We ran DFT-HSE06 on MgYScPd2 (I-4m2) and found that its lowest Γ-point phonon frequency excluding acoustic modes (imaginary reported as negative) is 71.17 1/cm. When RbNaZn2As2 (P-3m1) is calculated with PET-OMat-S (machine-learned potential), the K0 is 32 GPa. We ran HISS on Ti2CSi MAX phase (+1.5% biaxial strain in the (0001) plane) and found that its calculated energy gap is 0.00 eV. We ran PBEsol+U on BiNbO4 (Pbcn, #60) and found that its harmonic average of the effective mass of holes over crystal directions is 1.054 m₀. When LaZrAg2Sb2 (P-3m1) is calculated with r2SCAN+SOC, the formation energy from the elements is -0.54 eV per atom. When ordered In0.625Al0.25Ga0.125N (Cm, #8) is calculated with PET-OMAD-S (machine-learned potential), the formation energy from the elements is -0.40 eV per atom. We ran HSE06+D3 on Nb2W2O11 (R-3m, #166) and found that its calculated energy gap is 3.72 eV. We ran DFT-PBEsol on ordered InP0.125As0.75Sb0.125 (R3m, #160) and found that its elastic constant C44 is 22.67 GPa, its polycrystalline Poisson's ratio ν (Hill average) is 0.298, its HV (empirical estimate) is 3.850 GPa, its longitudinal acoustic velocity (polycrystalline average) is 4.006 km/s, its transverse elastic wave velocity in the polycrystal is 2.149 km/s and its Debye temperature (elastic) is 233.7 K. When ZrMo2N3 (R32, #155) is calculated with DFT-r2SCAN, the volume per atom is 10.6 A^3/atom. When BaAu2SnS4 (I222, #23) is calculated with DFT-PBEsol, the K0 is 32 GPa. When ZrTaNb2N4 (P3m1) is calculated with DFT-HSE06, the calculated energy gap is 0.00 eV. We ran MACE-MPA-0 (machine-learned potential) on Sr2ScSbO6 (I4/m, #87) (+0.8% biaxial strain in the (110) plane) and found that its energy relative to the unstrained structure is 1.650 meV/atom and its ⟨σ∥⟩ (tension positive) is 2.422 GPa. We ran PET-MAD-S 1.6 (machine-learned potential) on YHfZr2N (P4/mmm, #123) and found that its K0 is 107 GPa. We ran rev-vdW-DF2 on HfSnTe4 (C2/m, #12) and found that its lowest Γ-point phonon frequency excluding acoustic modes (imaginary reported as negative) is 36.77 1/cm. When Ti2PtNiGe2 (P-4m2) is calculated with DFT-PBEsol, the volume per atom is 16.0 A^3/atom. When ZrHfAg (P4/nmm) is calculated with DFT-r2SCAN, the basal-plane resistivity due to electron-phonon scattering at 300 K is 54.51 μΩ-cm, the phonon-limited resistivity along the c axis at 300 K is 61.20 μΩ-cm, the electron-phonon coupling constant λ is 1.082 and the electronic mean free path ℓ at 300 K is 3.330 nm.